DFT results

the short-circuited W(110)/Pca2_1-Hf$_{0.5}$Zr$_{0.5}$O$_2$(001)/W(110) heterostructure (8 cation planes thick, ordered alloy, bcc W strained to fit the film, abrupt single-domain model, polarization counted from cubic fluorite, with W in place of all the outermost cations and 1 O added for each outermost cation at its top interface) was studied in LDA on r2SCAN+rVV10 geometries (remark: not checked against measurements), where its interface-averaged electron Schottky barrier in the up-polarized state minus that in the down-polarized state equals -0.61 eV and its areal energy difference ΔE/A (polarised up minus polarised down) equals -0.39 J m⁻².
Within LDA on r2SCAN+rVV10 geometries, the short-circuited Mo(110)/Pca2_1-Hf$_{0.5}$Zr$_{0.5}$O$_2$(001)/Mo(110) heterostructure (8 cation planes thick, ordered alloy, bcc Mo strained to fit the film, abrupt single-domain model, polarization counted from cubic fluorite, with 1/2 H added for each outermost cation at its top interface) (remark: not checked against measurements) is found to have an interface-averaged electron Schottky barrier in the up-polarized state minus that in the down-polarized state of 0.26 eV and an areal energy difference ΔE/A (polarised up minus polarised down) of -0.16 J m⁻².
Within LDA on r2SCAN+rVV10 geometries, a short-circuited metal-ferroelectric-metal capacitor of P4mm PbTiO$_3$(001) with SrO-terminated SrRuO$_3$(001) as the metal (17 cation planes thick, ending in TiO2, cubic perovskite SrRuO3 strained to fit the film, abrupt single-domain model, with Zr in place of all the outermost cations at its top interface) (remark: not checked against measurements; sensitive to spin; a band edge is near the Fermi level in r2SCAN+rVV10, so carriers may spill into the film; carriers spilled into the film in r2SCAN+rVV10, so barriers and fields reflect a pinned band edge, not the interface) is found to have an interface-averaged electron Schottky barrier in the up-polarized state minus that in the down-polarized state of 0.45 eV.